DFT results

According to GGA-PBEsol, AuSiAs (space group F-43m) has a ΔHf of 0.2 eV/atom. At the HSE06@PBE level, PbCd5S3Se3 (space group Cm) (+1.5% shear strain between [100] and [010]) shows a calculated smallest valence-to-conduction band gap at the same k-point of 2.078 eV. According to GGA-PBEsol, GeSc2Se2Te2 (space group Imm2) has a longest Sc bond length in the first coordination shell of 2.911 Å. At the GGA-PBEsol level, GeHfO4 (space group P-42_1m) shows a low-frequency dielectric constant of 24. According to GGA-PBEsol, BaPbTi2O6 (space group I4mm) has a V/N of 13 Å^3/atom. At the r2SCAN meta-GGA level, CoNi3GeSi3 (space group Pm) shows a DOS within ~0.2 eV of EF of 0.273 states/eV per atom. According to GW (G0W0@PBE), SnSi2O6 (space group C2) has a calculated electronic band gap of 6.1 eV. According to DFT-LDA, Al2SeS (space group P-6m2) (on the lattice of Ga2SeS) has a conduction-band effective mass of 0.45 m_0. At the PET-OMat-S (machine-learned potential) level, Na3Ag2 (space group P4/mmm) shows a V/N of 26 Å^3/atom. According to HSE06@PBE, a two-dimensional (2D) nanosheet of antimony telluride (biaxial in-plane strain ε = -0.5%) has a calculated smallest valence-to-conduction band gap at the same k-point of 1.252 eV. At the GGA-PBEsol level, nickel disilicide (space group I4/mcm) (+2.4% biaxial strain parallel to (001)) shows a perpendicular strain ε⊥ along the (001) normal of -1.294 %. At the PBE+D3(BJ) level, Ga2NP (space group Cm) (+1% uniaxial strain along [001]) shows a total energy per atom referenced to zero strain of 0.749 meV/atom and a uniaxial stress (+ tensile, − compressive) of 1.533 GPa.